{"compound": "α-cristobalite SiO2(101) surface with 4.9 single silanol groups per nm²", "system": "band of the O-H stretch of weakly hydrogen-bonded OH bonded to Si (the lower in wavenumber of 2 such; one mode per cell) at the reacting site before the step O-HfCl3* + glycol → O-HfCl2(OCH2CH2OH)* + HCl (earlier: HfCl4 binds at O-H and loses Cl as HCl), 1.6 nm² supercell", "method": "PBEsol", "remark": "not checked against measurements", "integrated IR absorption intensity per cell, polarised along the surface normal [km/mol]": 9.7}
{"compound": "4H-CSi", "system": "B_Si–Cl_C pair, 4H polytype, charge -1, C1 symmetry, atom: the defect's B, with 3 C as neighbours", "method": "HSE06 at r²SCAN's lattice", "Einstein wavenumber ν̃_E in the stiffest direction with the remaining atoms held fixed [cm^-1]": 758}
{"compound": "Pt", "space_group": "Fm-3m", "system": "Br trapped at a vacancy, Br next to 12 Pt", "method": "r2SCAN", "remark": "run without spin, though r2SCAN would give the crystal moments; rough, from a coarse k-mesh", "V_rel [Å3]": 6.9}
{"compound": "non-crystalline Ga-Zn oxide of metal composition Ga:Zn = 5:1", "system": "O atom (bonded to 3 Ga; 3.09 Å from the defect) at an O vacancy (charge 0; the missing O was bonded to 3 Ga; nearest metals Ga at 1.5 Å, Ga at 1.7 Å, Ga at 2.9 Å, Ga at 3.0 Å and Zn at 3.5 Å)", "method": "LAK on r²SCAN geometries", "remark": "such values missed their lab check; a learned potential made the glass", "oxygen-17 quadrupolar coupling C_Q [MHz]": 4.67}
{"compound": "unmodified AlN (10-10) surface", "system": "ordered monolayer of the sulfonic acid C12H26O3S (R-SO3H → RSO3* + H*, R = dodecyl, H* on a surface anion), 3.24 × 10¹⁴ molecules/cm², 1 per cell", "method": "BEEF-vdW on rev-vdW-DF2 geometries", "remark": "this kind of calculation missed its lab check; such changes were mostly too negative", "work function change upon coating (vacuum level shift, no band bending) [eV]": -0.60}
{"compound": "unmodified TiN (100) surface", "system": "ordered monolayer of the carboxylic acid C12H24O3 (R-COOH → RCOO* + ½ H2, R = 11-hydroxyundecyl), 3.2 × 10¹⁴ molecules/cm², 2 per cell", "method": "optB88-vdW on rev-vdW-DF2 geometries", "remark": "not checked against measurements; noisy by about 0.05 eV", "WF of the uncoated surface [eV]": 3.19}
{"compound": "amorphous phase of In-Ga-Zn-O with 2:3:1 cation stoichiometry", "system": "O atom (bonded to 1 In and 2 Ga; 2.72 Å from the defect) at interstitial H (charge -1; as H on metal; nearest metals In at 1.7 Å, In at 3.0 Å, Ga at 3.1 Å, Ga at 3.3 Å and Ga at 3.6 Å)", "method": "r2SCAN", "remark": "such values missed their lab check; a learned potential made the glass; usually not the lowest form at this charge", "oxygen-17 quadrupolar coupling C_Q [MHz]": 5.60, "quadrupolar asymmetry parameter ηQ": 0.27}
{"compound": "amorphous phase of In-Ga-Zn-O with 1:4:1 cation stoichiometry", "system": "Ga atom (bonded to 4 O; 2.35 Å from the defect) at an O vacancy (charge +2; the missing O was bonded to 2 Ga and 1 Zn; nearest metals Zn at 2.0 Å, Ga at 2.4 Å, Ga at 3.0 Å, Zn at 3.5 Å and In at 3.6 Å)", "method": "r2SCAN", "remark": "such values missed their lab check; a learned potential made the glass", "⁷¹Ga quadrupole coupling C_Q (eQV_zz/h) [MHz]": 34.2, "quadrupolar asymmetry parameter ηQ": 0.35}
{"compound": "Si2V", "space_group": "P6222, no. 180", "system": "diffusion of interstitial O, easiest diffusion direction, lying in (001)", "method": "PBEsol + harmonic transition-state theory on rescaled r²SCAN geometries and vibrations", "remark": "not checked against measurements; a lower path may have been missed", "log10 diffusivity (m²/s, T = 100 °C)": -11.2, "log10 diffusivity (m²/s, T = 400 °C)": -9.5, "log10 diffusivity (m²/s, T = 800 °C)": -8.6, "diffusion Ea (local Arrhenius slope, 400 °C) [eV]": 0.29, "base-10 logarithm of the Arrhenius prefactor for diffusion in m²/s at 400 °C": -7.3}
{"compound": "aqueous [Ca(C10H12N2O8)(H2O)2]²⁻", "system": "dodecahedral, singlet, ligand bound by 2 amine N and 4 carboxyl O; ligand, in any protonation state: ethylenediaminetetraacetate", "method": "ωB97M-V/SMD//B3LYP-D4 with no outer waters", "lowest Wiberg bond index (WBI) among the Ca–carboxyl O bonds": 0.06, "largest calcium–carboxyl oxygen Wiberg bond order": 0.07, "Ca–N(amine) Wiberg bond index": 0.04, "lowest Wiberg index between calcium and an aqua ligand": 0.04, "largest Ca–water Wiberg bond order": 0.05}
{"compound": "AlOs", "space_group": "Pm-3m, no. 221", "system": "vacancy-mediated migration of Ir, substituting for Os, as a complex with a vacant Os site", "method": "r2SCAN", "Bader charge on Ir at the saddle point [e]": -2.37, "m_Ir at the TS [μ_B]": 0, "relaxation volume ΔV_rel at the transition state [Å3]": 1.9, "shortest Ir–Al separation in the transition-state geometry [Å]": 2.59, "shortest Ir–Os separation in the transition-state geometry [Å]": 2.90}
{"compound": "cadmoselite (CdSe)", "system": "point defect Sc_Cd, using elemental reference phases for the atomic chemical potentials", "method": "r²SCAN+rVV10 with HSE06 band edges", "remark": "not checked against measurements", "defect formation energy E^f for a mid-gap Fermi level [eV]": -2.66, "thermodynamically stable charge state at EF = E_VBM + Eg/2 [e]": 1}
{"compound": "amorphous In-Zn oxide (In:Zn = 1:3)", "system": "O atom (bonded to 4 In; 3.36 Å from the defect) at interstitial H (charge -1; as H on metal; nearest metals Zn at 1.7 Å, In at 1.9 Å, Zn at 2.2 Å, In at 2.5 Å and Zn at 2.9 Å)", "method": "HSE06 on r²SCAN geometries", "remark": "such values missed their lab check; a learned potential made the glass; usually not the lowest form at this charge", "oxygen-17 quadrupolar coupling C_Q [MHz]": 2.20}
{"compound": "Ni2Si", "space_group": "Pnma, no. 62", "system": "point defect Cu_Si", "method": "PBEsol on r²SCAN geometries", "remark": "not checked against measurements", "dissolution energy of Cu with elemental bulk Cu and Si as reference states [eV]": 1.56}
{"compound": "HfO4Si", "space_group": "I41/amd, no. 141", "system": "point defect F_O, N↑ − N↓ equivalent to 1 μB at q = 0 and 0 μB at q = -1", "method": "DD-r²SCAN", "remark": "one charge is never the lowest (negative U)", "(0/1−) thermodynamic transition level above the valence band edge [eV]": 5.70, "(0/1−) thermodynamic transition level below the conduction band edge [eV]": 2.89}
{"compound": "N2O adsorbed on Ir(111) precovered with 1.9 hfac per nm²", "system": "1.61 nm² cell, hfac: hexafluoroacetylacetonate", "method": "RPBE//rev-vdW-DF2", "remark": "the same calculation in rev-vdW-DF2 missed its lab check on clean surfaces; the clean surface's cell may differ in width", "change in E_ads with respect to the pristine surface (positive = less strongly bound) [eV]": 0.67}